DFT results

## the gas-phase dissociation CF3CHF → CF3CF + H, parent molecule: 1,2,2,2-tetrafluoroethyl radical
ωB97M-V//ωB97X-D3(BJ) results
remark: not checked against measurements
0 K bond dissociation energy: 4.05 eV

## OH-covered monoclinic HfO2(-111) (2.3 terminal OH nm⁻², 2.3 bridging OH nm⁻²), band of the antisymmetric N-C stretch of CH3 bonded to N (mixed with the rock of CH3 bonded to N; skeletal bend at Si bonded to two C, N and O; one mode per cell) at the reacting site after the step O-H* + SiMe2(NMe2)2 → O-SiMe2(NMe2)* + HNMe2, 1.3 nm² surface cell
DFT (PBEsol) results
remark: not checked against measurements; the product may have lower forms; rough, from few k-points
in-plane infrared intensity I_x + I_y per cell: 17 km/mol